First-principles data

CdBeSe2 (Pmc21, #26); OFR2; effective mass of electrons: 0.16 m_0
BaCuF4 (P4/mbm); WC; effective mass of electrons: 2.46 m_0
Te2As2Se (R-3m, #166); r2SCAN+D3(BJ); effective mass of electrons: 0.10 m_0
ScTeBr (C2/m, #12); LDA; effective mass of electrons: 0.96 m_0
K2GeH6 (P-3m1, #164); rMS-RPBEl; effective mass of electrons: 0.45 m_0
SrHOI (P63mc); PBEsol; effective mass of electrons: 0.32 m_0
TaBiPbBaO6 (Cm, #8); r²SCAN; effective mass of electrons: 0.74 m_0
ordered In0.5Al0.5P0.75Sb0.25 (Pmm2, #25); SCAN; effective mass of electrons: 0.14 m_0
Al2CuLiSe4 (I-4, #82); MS0; effective mass of electrons: 0.21 m_0
SnPtS4 (P3m1), 1 + 1 superlattice; rev-vdW-DF2; effective mass of electrons: 0.54 m_0
Ba3STe2 (P-3m1); PBEsol; effective mass of electrons: 0.38 m_0
HfSnPtS6 (P312); vdW-DF-cx; effective mass of electrons: 1.01 m_0
Ag2Al2SSe3 (C2); r2SCAN+rVV10; effective mass of electrons: 0.19 m_0
TlLiK2I4 (P2/m, #10); PBEsol; effective mass of electrons: 0.49 m_0
PbMgC4N4S4 (I-4, #82); r²SCAN (remark: doubtful); effective mass of electrons: 2.12 m_0
AgAuCuPSe4 (I-4); HSE06; effective mass of electrons: 0.10 m_0
CdPb3STe3 (R3m, #160); r²SCAN; effective mass of electrons: 0.22 m_0
Mg6TeS5 (Cm); HSE06+D3(BJ); effective mass of electrons: 0.26 m_0
Au2TlRbI4 (I222, #23); PBEsol (remark: doubtful); effective mass of electrons: 0.78 m_0
AsTeBr (P63mc, #186); PBEsol+D3(BJ) (remark: doubtful); effective mass of electrons: 0.26 m_0
AuAlS2 (Pccm); r2SCAN+rVV10; effective mass of electrons: 0.34 m_0
BaSrF4 (P4/mmm); MS1; effective mass of electrons: 0.57 m_0
Bi2SrBa3O (Immm, #71); HSE12+SOC; effective mass of electrons: 0.18 m_0
chalcopyrite InLiS2; TM; effective mass of electrons: 0.31 m_0